First-principles data

| formula | symmetry | case | theory | remark | result |
|---|---|---|---|---|---|
| HfIrNb2O8 | Cmmm, no. 65 | - | DFT-HSE06 | - | density of states within about 0.4 eV of the Fermi level 0.121 states/eV per atom |
| Mg9LaSc2 | C2/m | - | AM05 | - | density of states within about 0.4 eV of the Fermi level 0.919 states/eV per atom |
| AsCu3S4 | P-43m, no. 215 | P atom occupying a S lattice site, 1 in every 16 substituted | DFT-r2SCAN | - | density of states within about 0.4 eV of the Fermi level 0.371 states/eV per atom |
| CuPZr4 | P4/mcc, no. 124 | B atom occupying a P lattice site, 1 in every 4 substituted | HISS | - | density of states within about 0.4 eV of the Fermi level 0.688 states/eV per atom |
| SrWGaO5 | C2/c | - | DFT-PBEsol | - | density of states within about 0.4 eV of the Fermi level 0.355 states/eV per atom |
| VCr4Ir5 | P4/mmm | Co substituting for Ir (site 3 of 3), 10% Co | DFT-r2SCAN | - | density of states within about 0.4 eV of the Fermi level 0.954 states/eV per atom |
| Cu3SiY2 | Pmm2, no. 25 | - | optB86b-vdW | - | density of states within about 0.4 eV of the Fermi level 0.614 states/eV per atom |
| Fe4Pt3Ni5 | Amm2 | neutral Pt vacancy (next to 6 Fe and 6 Ni), 24-atom cell | DFT-PBEsol | doubtful: it relaxed to a cell whose proportions differ from the given one's by over 8% | density of states within about 0.4 eV of the Fermi level 1.065 states/eV per atom; spin polarisation near the Fermi level -51.81 %; net spin moment of the cell 30.88 μB; largest spin moment on one atom 2.897 μB |
| CaCu2Sr2 | P4/mbm, no. 127 | Cd atom occupying a Ca lattice site, 1 in every 6 substituted | DFT-PBEsol | - | density of states within about 0.4 eV of the Fermi level 0.630 states/eV per atom |
| IrTa | Pmma, no. 51 | Mn atom occupying an Ir lattice site (site 1 of 2), 1 in every 12 substituted | DFT (LDA) | - | density of states within about 0.4 eV of the Fermi level 0.834 states/eV per atom |
| NbReS2Te2 | Imm2 | neutral Te-on-S antisite (next to 1 Nb and 2 Re), 36-atom cell | DFT-PBEsol | - | density of states within about 0.4 eV of the Fermi level 0.538 states/eV per atom |
| As6LaY5 | C2/m, no. 12 | neutral native As interstitial, simulation box of 36 atoms | DFT-HSE06 | - | density of states within about 0.4 eV of the Fermi level 0.111 states/eV per atom |
| N3NbTa2 | Amm2, no. 38 | O atom occupying a N lattice site (next to 6 Ta), 6.67% O-doped | MS2 | - | density of states within about 0.4 eV of the Fermi level 0.098 states/eV per atom |
| AlHfNiPd | P-6m2, no. 187 | neutral Ni antisite on the Pd site, simulation box of 32 atoms | r²SCAN+rVV10 | - | density of states within about 0.4 eV of the Fermi level 0.510 states/eV per atom |
| HfPdSi | P31m, no. 157 | neutral missing Si atom (next to 3 Hf and 6 Pd), simulation box of 27 atoms | BEEF-vdW | doubtful: the average over energy may be far from the value at the Fermi level itself, and can even change the other way | density of states within about 0.4 eV of the Fermi level 0.415 states/eV per atom |
| Pt2Pd9Ag | P4/mmm | neutral O interstitial, 24-atom cell | DFT-r2SCAN | - | density of states within about 0.4 eV of the Fermi level 1.324 states/eV per atom |
| AgCa4Mg | P4/mmm, no. 123 | Li atom occupying an Ag lattice site, 1 in every 4 substituted | DFT-PBEsol | - | density of states within about 0.4 eV of the Fermi level 0.931 states/eV per atom |
| Au7Bi2CdPd8 | Cm, no. 8 | - | DFT-r2SCAN | - | density of states within about 0.4 eV of the Fermi level 0.378 states/eV per atom; energy of mixing from Pd4Au4Bi and Pd4Cd4Bi in the I4/mmm structure -16.78 meV/atom |
| Ni6SiV | P4/mmm, no. 123 | Pt atom occupying a Ni lattice site (next to 8 Ni and 4 Si), 4.17% Pt-doped | TM | doubtful: the average over energy may be far from the value at the Fermi level itself, and can even change the other way | density of states within about 0.4 eV of the Fermi level 0.836 states/eV per atom |
| MgRuO4 | Pnc2 | neutral Ru-on-Mg antisite, 24-atom cell | DFT-HSE06 | - | density of states within about 0.4 eV of the Fermi level 0.286 states/eV per atom |
| Cl4Cs2I2Tc | I4/mmm, no. 139 | neutral missing Cs atom, simulation box of 36 atoms | DFT-r2SCAN | - | density of states within about 0.4 eV of the Fermi level 0.890 states/eV per atom |
| C6Si3Ta2Ti | P3m1, no. 156 | N atom occupying a C lattice site (site 5 of 6), 1 in every 18 substituted | r²SCAN+D3(BJ)-ATM | - | density of states within about 0.4 eV of the Fermi level 0.286 states/eV per atom |
| CoFeSi | P-62m, no. 189 | neutral missing Fe atom, simulation box of 27 atoms | DFT-HSE06 | - | density of states within about 0.4 eV of the Fermi level 0.228 states/eV per atom; spin polarisation near the Fermi level -3.44 %; net spin moment of the cell 29.06 μB; largest spin moment on one atom 3.070 μB |
| Ag3Al4Sr2Zn | C222, no. 21 | Cd atom occupying an Ag lattice site (4-fold site), 1 in every 9 substituted | DFT-HSE06 | - | density of states within about 0.4 eV of the Fermi level 0.386 states/eV per atom |
| Al6NbW | C2/m, no. 12 | neutral C interstitial, simulation box of 24 atoms | DFT-PBEsol | - | density of states within about 0.4 eV of the Fermi level 0.379 states/eV per atom |
| AlNi | P-3m1, no. 164 | - | DFT-r2SCAN | - | density of states within about 0.4 eV of the Fermi level 1.054 states/eV per atom |
| CaIn7Pt2 | Fmmm, no. 69 | Zn atom occupying an In lattice site (12-fold site), 1 in every 21 substituted | DFT-PBEsol | doubtful: it relaxed to a cell whose proportions differ from the given one's by over 8% | density of states within about 0.4 eV of the Fermi level 0.380 states/eV per atom |
| MoN2Ti | P-3m1, no. 164 | C atom occupying a N lattice site, 1 in every 18 substituted | DFT-PBEsol | - | density of states within about 0.4 eV of the Fermi level 0.460 states/eV per atom |
| fcc Au | - | substitutional Ir, 1 in every 27 substituted | vdW-DF2 | doubtful | density of states within about 0.4 eV of the Fermi level 0.282 states/eV per atom |
| PtSi3Y2 | P6/mmm, no. 191 | Au atom occupying a Pt lattice site, 1 in every 4 substituted | r²SCAN+SOC | - | density of states within about 0.4 eV of the Fermi level 0.306 states/eV per atom |
| O6SnV2 | P-31m, no. 162 | - | r²SCAN+rVV10 | - | density of states within about 0.4 eV of the Fermi level 0.416 states/eV per atom; spin polarisation near the Fermi level 99.10 %; largest spin moment on one atom 1.002 μB |
| AgAl4 | C2/m, no. 12 | - | MS0 | - | density of states within about 0.4 eV of the Fermi level 0.356 states/eV per atom |